First-principles data

LaYGeI2 (No. 160)
functional: PET-OMAD-S+D3(BJ) (machine-learned potential)
remark: without LO-TO splitting
maximum zone-center phonon frequency (no LO-TO splitting): 206 cm-1

phoenicochroite (CrPb2O5), neutral Cr antisite on the Pb site (5-fold site), 32-atom simulation cell
functional: r2SCAN+rVV10
total spin magnetic moment of the cell: 4 μ_B
largest local spin magnetic moment μ_spin: 2.363 μ_B